| Compound | Symmetry | Case | Method | Remark | Result |
|---|---|---|---|---|---|
| monoclinic ZrO₂ | P2₁/c | Nb–Ge defect pair (Nb_Zr–Ge_Zr), defect charge of -1 | r2SCAN | - | Bader charge of O (one atom 4.3 Å from the defect's centre) -1.32 e; Bader charge of O (one atom 4.7 Å from the defect's centre) -1.30 e; Bader charge of Zr (one atom 4.8 Å from the defect's centre) 2.66 e |
| regular Hf-O bond near the interface of the (100) face of orthorhombic HfO₂ on amorphous SiO₂ | - | 0.6 Å into the orthorhombic HfO2 from interface 1, total charge 0, reaction: Hf-O + HF → Hf-F + H-O | RPBE + transition-state theory with a kT/h prefactor | one path at one site in one model; not checked against measurements | log10 of the zero-point-corrected forward rate per second (at 125 °C) 5.3; log10 of the zero-point-corrected forward rate per second (at 400 °C) 8.7; log10 of the zero-point-corrected reverse rate per second (at 125 °C) 9.4; log10 of the zero-point-corrected reverse rate per second (at 400 °C) 11.1 |
| gaseous AsMe2(OtBu) | - | name: (tert-butoxy)dimethylarsine | ωB97M-V//ωB97X-D3(BJ) | - | As 4p share of the orbital emptied by vertical ionization 44 %; O 2p share of the orbital emptied by vertical ionization 19 %; C 2p share of the orbital emptied by vertical ionization 15 %; As 4s share of the orbital emptied by vertical ionization 12 %; H 1s share of the orbital emptied by vertical ionization 6 %; root-mean-square radius of the orbital emptied by vertical ionization 1.9 Å |
| (2×1)-reconstructed Si(100) surface with each dimer atom capped by a single H | - | band of the C-C stretch of CH3 bonded to C (mixed with the skeletal bend at C bonded to three C and Hf; 2 modes per cell) at the reacting site after the step Si-H* + Hf(MeCp)2Me(OMe) → Si-Hf(MeCp)2(OMe)* + CH4, in-plane cell area of 1.2 nm² | rev-vdW-DF2 | the product may have lower forms | harmonic wavenumber (intensity-weighted mean) 626 cm-1 |
| amorphous HfOF2 | - | reaction Hf* + 4 F* + NH3(g) → Hf vacancy + HfF4(NH3)(g) at a top Hf atom (originally bonded to 6 F), 1.39 nm² cell | RPBE//r²SCAN+rVV10 | not checked against measurements; one site of one small amorphous model | overall reaction energy per atom removed 0.03 eV |
| N impurity at the Σ9 (114)[1-10] symmetric tilt grain boundary in body-centered cubic W | - | solute in its most stable interstitial site, area per solute 0.85 nm² | r2SCAN | this method missed its lab check | segregation energy from an interstitial site in bulk W (negative if bound) -2.61 eV |
| monoclinic Ga₂O₃ | - | Zr–Li defect pair (Zr_Ga–Li_Ga), charge 0, spin 1/2, on the Ga site with 4 O at a mean 1.84 Å and the Ga site with 6 O at a mean 2.00 Å, about C1 symmetry, nucleus: Ga with 4 O at 1.81 to 1.89 Å, 1.89 Å from the atom with the most spin | DD-PBE0 on HSE06 geometries | - | quadrupole coupling eQVzz/h of ⁶⁹Ga -24.3 MHz; net spin on the atom (in its Voronoi cell) -0.006 electrons |
| amorphous In-Ga oxide (In:Ga = 1:2) | - | O atom (bonded to 1 In and 2 Ga; 3.28 Å from the defect) at an O vacancy holding one H (charge +1; as H on metal; the missing O was bonded to 3 In and 1 Ga; nearest metals Ga at 1.9 Å, In at 2.1 Å, In at 2.3 Å, In at 2.7 Å and In at 3.6 Å) | r2SCAN | not checked against measurements; a learned potential made the glass; without the cell's charged background, about 0.2 eV higher per unit of positive charge; with the core hole its sign may differ | initial-state O 1s binding-energy shift (relative to its element's mean in the defect-free film) 0.17 eV; initial-state O 1s binding-energy shift (relative to the same atom without the defect) 0.19 eV |
| wurtzite GaN | P6₃mc | Mn–B defect pair (Mn_Ga–B_Ga), charge state +2, S = 1, approximately Cs symmetry | HSE06 | - | net spin on all the B atoms 0.00 electrons; net spin on all the Ga atoms 0.09 electrons; net spin on all the Mn atoms 2.17 electrons; net spin on all the N atoms -0.26 electrons |
| the reaction SiH3N(CH3)2* → SiH2N(CH3)2* + H* on Si-terminated tetragonal WSi2(112) precovered with 4.8 CH3 per nm² | - | 1.24 nm² cell | RPBE//rev-vdW-DF2 | the surface itself rearranges | energy of the transition state relative to the gas-phase reactant 2.54 eV |
| gaseous MoCl3F2 | - | - | ωB97X-D3(BJ) | - | dipole moment 0.21 D |
| bare Mo(110) surface | - | band of the rock of CH3 bonded to Al (the lower in wavenumber of 2 such; one mode per cell) at the reacting site after the step AlMe2(OiPr) → AlMe(OiPr)* + Me*, in-plane cell area of 1.1 nm² | rev-vdW-DF2 | not checked against measurements; the product may have lower forms | infrared intensity (per cell, field normal to the surface) 0.3 km/mol |
| AlN (space group P63mc) doped with 1.3×10²¹ cm⁻³ O (2.78% of the N sublattice) | - | periodically doped with neutral impurities, r2SCAN cell parameters from before doping, excluding SOC | TASK on r²SCAN geometries | the same calculation in HSE06 missed its lab check | optical effective mass along c (undoped host with as many electrons in rigid bands) 0.447 m_e; optical effective mass perpendicular to c (undoped host with as many electrons in rigid bands) 0.523 m_e |
| ZrSSe (S-Zr-Se from the bottom) on SnS₂ at an upper-layer sliding of 1/6 of the long cell diagonal from AbC CbA stacking | - | upper-case anion and lower-case cation sites, lettered from below, strained to a common lattice, AbC AcB located at 1/3 | r²SCAN+rVV10 | not checked against measurements | energy relative to AbC AcB stacking 37.33 meV per unit cell; interlayer spacing between the facing atomic planes 3.406 Å; electrostatic potential step (vacuum above minus below) -92.4 mV |
| AlP | F-43m | Al-site Zn at the 30° P-core Shockley partial, Burgers vector 1/6⟨112⟩, line along ⟨110⟩, glide plane (111), core structure: glide set, with its core atoms paired along the line, one defect per 15.5 Å of line | HSE06 on r²SCAN geometries | the same calculation in r2SCAN missed its lab check in Si; includes the potential of a charged line, which depends on the cell | binding energy to the dislocation (positive if they attract, Fermi level 1.08 eV above the valence band) 0.46 eV; binding energy to the dislocation (positive if they attract, Fermi level 1.72 eV above the valence band) 0.46 eV |
| atomic Cl adsorbed on Al/Rh-terminated RhAl(110) precovered with 5.9 AlCl per nm² | - | 1.01 nm² cell | rev-vdW-DF2 | this method missed its lab check on clean surfaces; an adsorbed state may be short-lived | adsorption energy (negative if bound) -2.99 eV; change in adsorption energy from the clean surface (positive if weaker) 0.55 eV |
| h-BN | P6₃/mmc | Mg–C defect pair (Mg_B–C_N), at the measured lattice, charge +1, spin 1/2, about Cs symmetry, nucleus: N with 2 B at 1.44 Å and 1 Mg at 2.01 Å, with the most spin, mean of 2 alike | DD-PBE0 on HSE06 geometries | - | isotropic ¹⁴N hyperfine coupling a 51.6 MHz; axial ¹⁴N hyperfine coupling b (A∥ = a + 2b) 24.9 MHz; quadrupole coupling eQVzz/h of ¹⁴N 2.65 MHz; net spin on the atom (in its Voronoi cell) 0.481 electrons |
| 4H-SiC | - | Sc–P defect pair (Sc_Si–P_C), 4H polytype, charge 0, on the C site with 4 Si at 1.89 Å and the Si site with 4 C at 1.88 to 1.89 Å, atom: C with 3 Si at 1.82 to 1.84 Å and 1 Sc at 2.08 Å, 2.1 Å from the defect | r2SCAN | - | Bader charge of C (ground state) -2.62 e; change in the Bader charge of C (from the perfect crystal) 0.11 e |
| O₂* → 2 O* on Ru(10-15) with 1.2 nm⁻² of preadsorbed 2,4-dimethylpentadienyl | - | 1.69 nm² cell, dmpd: 2,4-dimethylpentadienyl | RPBE//rev-vdW-DF2 | the clean surface's value is doubtful; the clean surface's cell may differ in width | energy of the transition state less that on the clean surface, both relative to the gas -0.07 eV |
| one In atom adsorbed on 4% biaxially tensile-strained free-standing pristine monolayer 1H-WSe₂ | - | adsorbed state, 81-atom supercell of the sheet | HSE06+rVV10 on r²SCAN+rVV10 geometries | the spin state depends on the k-mesh | highest filled level relative to the vacuum (on the atom's side) -4.10 eV; lowest empty level relative to the vacuum (on the atom's side) -3.82 eV |
| IrAl | Pm-3m | randomly distributed N interstitials, concentration of 6.1 per 100 lattice sites, starting from the MLIP-selected site | PBEsol | the interstitials may not be on their most stable site; many interstitials left their starting site | shortest distance from N to the nearest N 2.50 Å; shortest distance from N to the nearest Al 1.82 Å; shortest distance from N to the nearest Ir 1.97 Å; shortest distance from Al to the nearest Al 2.74 Å; shortest distance from Al to the nearest Ir 2.38 Å; shortest distance from Ir to the nearest Ir 2.72 Å |
| thermal ALD of ZrSi2 on Si-terminated ZrSi2(021) (axes c < a < b) from ZrF4, then SiH2Cl2 | - | doses: 10 Pa for 2 s then 100 Pa for 10 s, with 5 s purges | a mean-field microkinetic model on RPBE//rev-vdW-DF2 (worse than guessing on published processes) | this model missed its lab check; some by-products' volatility is assumed; no growth of ZrSi2; that may be false, as this functional puts deposition too far uphill | net Si growth per cycle (400 °C) 0.00 atoms/nm²; net Zr growth per cycle (400 °C) 0.00 atoms/nm² |
| GaMe3 adsorbed on bare WC(0001), ending in W | - | adsorbed as the whole molecule, 1.14 per square nanometre | r²SCAN+rVV10 | this method missed its lab check; at best metastable, as a reacted form is lower in r2SCAN+rVV10 | adsorption energy (negative if bound) -2.17 eV |
| In-Ga-Zn oxide (amorphous, 3:1:1 metal atomic ratio) | - | In atom (bonded to 5 O; to 6 O without the defect; 3.79 Å from the defect) at interstitial H (charge -1; as H on metal; nearest metals Zn at 1.7 Å, In at 1.8 Å, Zn at 2.8 Å, Ga at 3.1 Å and In at 3.2 Å) | HSE06 on r²SCAN geometries | such values missed their lab check, which had only other elements; a learned potential made the glass; usually not the lowest form at this charge | quadrupole coupling C_Q of ¹¹⁵In 211 MHz |